First-principles data

r2SCAN+rVV10 with HSE06 band edges gives the cubic C(100)/tetragonal LaOF(001) interface a valence offset (film less substrate) of 1.72 eV and a conduction offset (film less substrate) of 0.64 eV.

r2SCAN+rVV10 with HSE06 band edges gives the cubic CrN(100)/tetragonal AlInAs2(001) [zincblende (100)] interface (remark: this method missed its lab check) a valence offset (film less substrate) of -0.54 eV and a conduction offset (film less substrate) of -0.33 eV.

r2SCAN+rVV10 with HSE06 band edges predicts that the cubic SrO(100)/rhombohedral GeTe(11-20) interface (remark: this method missed its lab check) has a valence offset (film less substrate) of -0.70 eV.

r2SCAN+rVV10 with HSE06 band edges gives R-3m RbErO2(0001) on 6H SiC(0001)B (remark: 4f levels left out) a valence offset (film less substrate) of 0.44 eV and a conduction offset (film less substrate) of 2.61 eV.

r2SCAN+rVV10 with HSE06 band edges gives the tetragonal YPO4(100)/rhombohedral Ge4As2Te7(0001) interface a valence offset (film less substrate) of -4.16 eV and a conduction offset (film less substrate) of 3.59 eV.

r2SCAN+rVV10 with HSE06 band edges gives the chalcopyrite ZnSnSb2(100)/chalcopyrite CuInTe2(001) interface, lattice match 2 (remark: not checked against measurements) a valence offset (film less substrate) of 0.16 eV and a conduction offset (film less substrate) of -0.31 eV.

r2SCAN+rVV10 with HSE06 band edges gives the cubic C(111)/trigonal CaZn2P2(0001) interface a valence offset (film less substrate) of -0.10 eV and a conduction offset (film less substrate) of 3.70 eV.

r2SCAN+rVV10 with HSE06 band edges gives the hexagonal LaSeF(10-10)/cubic ZnGa2O4(100) interface (remark: this method missed its lab check) a valence offset (film less substrate) of 2.92 eV and a conduction offset (film less substrate) of 0.95 eV.

r2SCAN+rVV10 with HSE06 band edges predicts that R-3m YOF(0001) on P63mc ZnS(0001)A [4H polytype] has a valence offset (film less substrate) of -1.78 eV and a conduction offset (film less substrate) of 1.44 eV.

r2SCAN+rVV10 with HSE06 band edges gives the tetragonal BaTiO3(100)/cubic ZnS(110) interface a valence offset (film less substrate) of -1.32 eV and a conduction offset (film less substrate) of -1.44 eV.

r2SCAN+rVV10 predicts that the cubic AlAs(100)/tetragonal ZnSnAs2(100) interface, lattice match 3 (remark: not checked against measurements) has a valence offset (film less substrate) of -0.69 eV and a conduction offset (film less substrate) of 0.70 eV.

HSE06 hybrid DFT gives the tetragonal CuAlSe2(101)/tetragonal ZnSnP2(101) interface, lattice match 2 (remark: this method missed its lab check) a valence offset (film less substrate) of -0.37 eV and a conduction offset (film less substrate) of 0.21 eV.